First-principles data

At the r2SCAN+rVV10 level, a surface Al atom (bonded to 6 Ni and 2 Al, and to N of the adsorbate; 0.3 Å above the adsorbate-free surface's top heavy atom) beside intact adsorbed HNEt2 on bare NiAl(110) (coverage 1.08 per nm²) shows a shortest bond length Al-Ni of 2.50 Å, a longest bond length Al-Ni of 2.74 Å, a shortest bond length Al-Al of 2.87 Å, a longest bond length Al-Al of 2.91 Å and a bond length Al-N (to the adsorbate) of 2.11 Å.